Calculated properties

Compound & Symmetry & System & Functional & Remark & Result \\
\hline
shorted capacitor of polar (Pca21) Hf0.5Zr0.5O2 (001) on W(110) and under Mo(110) & - & 8 cation planes thick, ordered alloy, bcc W and bcc Mo strained to fit the film, abrupt single-domain model, polarization counted from cubic fluorite & PBEsol on r²SCAN+rVV10 geometries & not checked against measurements & energy difference between the two polarisation directions (upward minus downward) 0.14 J/m² \\
Ni-terminated δ-Ni2Si(100) (axes b < a < c) with adsorbed cyclo[C(CH2CH3)(SiH)CHCHCHCH] & - & - & rev-vdW-DF2 & - & closest Si(ads)–Ni(surf) contact 2.28 Å; shortest adsorbate-surface Si-Si bond length 2.61 Å; closest H(ads)–Ni(surf) contact 1.57 Å; closest C(ads)–Ni(surf) contact 2.09 Å; largest C-C bond length inside the adsorbate 1.56 Å; intra-adsorbate C–Si bond length 1.97 Å \\
a-InGaZnO4 & - & In atom (bonded to 6 O; 2.83 Å from the defect) at interstitial H (charge +1; as a hydroxyl; nearest metals Ga at 2.3 Å, Zn at 2.6 Å, In at 2.8 Å, In at 2.9 Å and In at 3.0 Å) & LAK on r²SCAN geometries & such values missed their lab check, which had only other elements; a learned potential made the glass; includes a lasting rearrangement of the glass & ¹¹⁵In quadrupolar coupling constant C_Q 174 MHz \\
cubic BN & - & substitutional iron impurity at the boron site, neutral defect with 5 unpaired electrons, concentration 1 × 10²⁰ cm⁻³ & HSE06 (partly with r²SCAN force constants) + T-matrix and Boltzmann transport & the same calculation in r2SCAN missed its lab check; leaves out scattering by the defect's spin or reorientation & defect contribution to the mean phonon scattering rate at 3 THz 0.60 ns⁻¹; defect contribution to the mean phonon scattering rate at 4 THz 2.7 ns⁻¹; defect contribution to the mean phonon scattering rate at 6 THz 76 ns⁻¹; defect contribution to the mean phonon scattering rate at 8 THz 430 ns⁻¹; defect contribution to the mean phonon scattering rate at 12 THz 85 ns⁻¹; defect contribution to the mean phonon scattering rate at 16 THz 110 ns⁻¹ \\
InGaZnO4:Al (R3m, 25% substitution on the Zn site, [Al] = 3.1×10²¹ cm⁻³) & - & Ga/Zn layer-ordered crystal, periodic neutral dopants, pristine r2SCAN cell, no SOC & DFT-r2SCAN & the same calculation in HSE06 missed its lab check & conductivity effective mass along c (pristine host, rigid-band model, same electron density) 1.01 m₀; optical effective mass perpendicular to the c axis (undoped host, rigid bands, same electron concentration) 0.561 m₀ \\
the reaction Ti(CH2)* → Ti* + CH2* on Al-terminated Al3Ti(110) & - & - & rev-vdW-DF2 & this method missed its lab check; the program warned about an electronic state & reaction barrier measured from the adsorbed reactant 0.74 eV \\
a-Si3N4 slab terminated by NH2 (4.3 nm⁻²) and NH (4.3 nm⁻²) & - & HfCl4 adsorbed on a full inhibitor layer of benzotriazole (bound by benzotriazole + NH2* → C6H4N3* + NH3; 3.4 per nm²), less one molecule per cell,, surface cell area 1.16 nm² & ωB97M-V//r²SCAN+rVV10 & not checked against measurements; one patch of a glass that a learned potential made; the slab has a lower form & molecular E_ads, negative for exothermic adsorption -1.58 eV \\
S substituting for Al at the coincidence interface of IrAl(110) with Ta-terminated WC-type TaN(0001) & - & Γ = 1/1.14 atoms/nm², 9:16 interface supercell, twisted by 5.9°, TaN lattice strained -0.4% and -4.2% & DFT-r2SCAN & not checked against measurements; an idealized interface, with no sites tried inside the TaN; the host has moments that may be an artifact; the conductor would break within itself first & energy change on moving a substitutional solute atom from bulk IrAl to the TaN fracture surface -5.24 eV \\
a parallel bilayer of WSi2N4 in AbBcBbA BcCaCcB stacking & - & sites lettered from the bottom, anions in capitals, doped by two symmetric gates, carriers at 300 K, atoms held fixed & r²SCAN+rVV10 & not checked against measurements; rough if the carriers fill a light pocket & Fermi level relative to the valence band maximum at a hole density of 3×10¹³ cm⁻² -63 meV; Fermi level relative to the valence band maximum at a hole density of 1×10¹³ cm⁻² -10 meV; Fermi level relative to the valence band maximum at a hole density of 0.3×10¹³ cm⁻² 30 meV; Fermi energy minus conduction-band-edge energy for a 2D electron concentration of 0.3×10¹³ cm⁻² -19 meV; Fermi energy minus conduction-band-edge energy for a 2D electron concentration of 1×10¹³ cm⁻² 18 meV; Fermi energy minus conduction-band-edge energy for a 2D electron concentration of 3×10¹³ cm⁻² 60 meV \\
CH3C(CH)NC(a) → CH3CCH(a) + CN(a), NiSi(111), Ni/Si termination & - & - & rev-vdW-DF2 & not checked against measurements; the surface itself rearranges & reaction energy with each species adsorbed separately -0.33 eV \\
non-crystalline HfO2 carrying 6.7 OH per nm² of surface & - & C atom (bonded to 2 H and 2 C; one of 2 alike) of intact adsorbed BuNH2, adsorbed at a surface density of 0.84 × 10¹⁴ per cm² & r²SCAN ΔSCF on r²SCAN+rVV10 geometries & not checked against measurements; one small patch, and a learned potential made the glass & core-level C 1s binding-energy shift (relative to C bonded to 2 H and 2 C in gaseous BuNH2, 1.52 and 1.53 Å from its heavy neighbours) -0.75 eV; initial-state part of the C 1s shift (relative to C bonded to 2 H and 2 C in gaseous BuNH2, 1.52 and 1.53 Å from its heavy neighbours) 0.31 eV; final-state (screening) part of the C 1s shift (relative to C bonded to 2 H and 2 C in gaseous BuNH2, 1.52 and 1.53 Å from its heavy neighbours) -1.06 eV \\
Cu3Ge & Pmmn & slip along [010] on the (201) plane, slip between neighbouring atomic layers 1.47 Å apart, cell setting with b < c < a & LDA on r²SCAN geometries & not checked against measurements & unstable SFE with out-of-plane relaxation only 1345 mJ/m² \\